{"compound": "rhombohedral Sr₄PtO₆(123̄2) surface", "space_group": "R3̄c", "method": "r²SCAN+rVV10", "surface energy [J/m²]": 1.38}
{"compound": "orthorhombic CALYO(101) surface", "space_group": "Cmcm", "method": "r²SCAN", "surface energy [J/m²]": 1.42}
{"compound": "cubic TiW₇", "space_group": "Im3̄m", "method": "r²SCAN", "shear modulus [GPa]": 132, "Young's modulus [GPa]": 345}
{"compound": "tetragonal Fe₂Co₃", "space_group": "I4/mmm", "system": "Niᵢ", "method": "r²SCAN", "remark": "with the framework broken", "binding energy of one added Ni atom [eV]": -4.58}
{"compound": "tetragonal Ta₅Pd₂(001) surface", "space_group": "I4/mmm", "method": "r²SCAN", "surface energy [J/m²]": 1.78}
{"compound": "monoclinic bismuth nickel manganese oxide(111) surface", "space_group": "C2/c", "method": "HSE06, as a correction to r²SCAN+U+rVV10", "ionisation energy by HSE06 [eV]": 5.58, "electron affinity by HSE06 at the most stable face [eV]": 3.35}
{"compound": "tetragonal Hg₅Ga₂Se₈(110) surface", "space_group": "I4̄m2", "method": "r²SCAN+rVV10", "surface energy [J/m²]": 0.39}
{"compound": "hexagonal zinc telluride", "space_group": "P6₄22", "system": "Agᵢ", "method": "the study of a defect (r²SCAN+rVV10, against HSE06's band edges)", "defect's formation energy in mid-gap, under the growth that favours it [eV]": 1.03, "interstitial's formation energy in mid-gap, from its element [eV]": 1.03}
{"compound": "trigonal SrZrTeO₆", "space_group": "P312", "method": "HSE", "calculated band gap [eV]": 4.54}
{"compound": "chalcopyrite CuBS₂", "method": "r²SCAN+rVV10", "formation energy [eV per atom]": -0.47}
{"compound": "tetragonal TiTa₂N", "space_group": "P4/nmm", "method": "r²SCAN", "shear modulus [GPa]": 77, "Young's modulus [GPa]": 207}
{"compound": "hexagonal Cu₁₀Sn₃", "space_group": "P6₃/m", "method": "r²SCAN", "bulk modulus [GPa]": 129}
{"compound": "luberoite (Pt₅Se₄)", "experimental value": "formation enthalpy = -265.4 kJ/mol (298 K)", "method": "r²SCAN", "formation energy [eV per atom]": -0.38}
{"compound": "Sr3Ga3NbSi2O14", "space_group": "P321", "experimental value": "density = 4.65 g/cm³ (langasite type, single crystal, 298 K)", "method": "r²SCAN", "density [g/cm³]": 4.63, "energy above competing phases [meV/atom]": -15, "cohesive energy [eV/atom]": 5.91}
{"compound": "tetragonal Fe₆AlGe", "space_group": "P4/mmm", "method": "r²SCAN", "largest atomic moment [μB]": 2.65, "magnetisation [T]": 1.77, "size of the spin polarisation at Fermi level [%]": 26, "lead of parallel spins over the best other order [meV per magnetic atom]": 115}
{"compound": "orthorhombic LiCr₃O₈", "space_group": "Pnnm", "method": "HSE", "calculated band gap [eV]": 3.32}
{"compound": "monoclinic GaSi₃C₃N", "space_group": "Pm", "method": "HSE", "calculated least direct gap [eV]": 4.22, "calculated band gap with spin-orbit coupling [eV]": 3.60}
{"compound": "trigonal Fe₅Ge", "space_group": "P3̄m1", "system": "Oᵢ", "method": "r²SCAN", "volume that one added O atom takes up [Å³]": 10.7, "change of the cell's net moment with one O atom added [μB]": 1.16}
{"compound": "orthorhombic BaAg₃Te₃", "space_group": "Immm", "method": "r²SCAN+rVV10", "density [g/cm³]": 6.69, "energy above competing phases [meV/atom]": 77, "cohesive energy [eV/atom]": 3.35, "states at Fermi level [per eV per atom]": 0.47}
{"compound": "rhombohedral Y₄BiTe₃", "space_group": "R3̄m", "method": "r²SCAN+rVV10", "magnetic moment [μB per atom]": 0.00}
{"compound": "monoclinic barium cobaltite(111̄) surface", "space_group": "C2/m", "method": "r²SCAN", "adsorption energy of Cl by r2SCAN [eV]": -0.21}
{"compound": "trigonal ZnHfN₂", "space_group": "P3m1", "method": "evGW0 from r²SCAN", "least direct gap by evGW0 [eV]": 3.90}
{"compound": "triclinic Ca₁₆PN₈F₇", "space_group": "P1̄", "method": "HSE", "formation energy [eV per atom]": -1.84}
{"compound": "tetragonal CuCd₂GaTe₄", "space_group": "I4̄2m", "system": "temperature: 300, carriers: holes, doping: 19", "method": "r²SCAN", "mobility of holes at 300 K by AMSET along the second-best axis [cm²/(V s)]": 78, "share of polar phonons in the pure crystal's scattering of holes at 300 K [%]": 94, "rate at which polar phonons scatter holes in the pure crystal at 300 K [per ps]": 36.8, "mobility with 10¹⁹ holes per cm³ at 300 K by AMSET [cm²/(V s)]": 100, "conductivity with 10¹⁹ holes per cm³ at 300 K by AMSET [S/cm]": 160, "peak power factor with holes at 300 K by AMSET along the best axis [μW/(cm K²)]": 27.4}